Simulation summary

Task: estimate the r2SCAN result for Tm4BS3 [R-3m].
Answer: modulus of rigidity (G) 61 GPa and Young's modulus 151 GPa

Q: What does r2SCAN give for Y6In3O2 (yttrium indium oxide) [I4/mmm]?
A: The modulus of rigidity (G) is 33 GPa and the Young's modulus is 86 GPa.

Task: estimate the r2SCAN result for NiIrF6 [R-3].
Answer: modulus of rigidity (G) 31 GPa and Young's modulus 76 GPa

Task: estimate the r2SCAN result for the Nb-Ga compound Nb5Ga [Cmmm].
Answer: modulus of rigidity (G) 54 GPa and Young's modulus 147 GPa

Task: estimate the r2SCAN result for YTiO3F [C2/m].
Answer: modulus of rigidity (G) 43 GPa and Young's modulus 111 GPa

Q: What does r2SCAN+U give for LaAl3(BO3)4 [R32]?
A: The modulus of rigidity (G) is 86 GPa and the Young's modulus is 224 GPa.

Q: What does r2SCAN+rVV10 give for TeSeBr [P-1]?
A: The modulus of rigidity (G) is 8 GPa and the Young's modulus is 20 GPa.

Q: What does r2SCAN+rVV10 give for the Ba-Zn-Pb compound BaZnPb [P63/mmc]?
A: The modulus of rigidity (G) is 27 GPa and the Young's modulus is 64 GPa.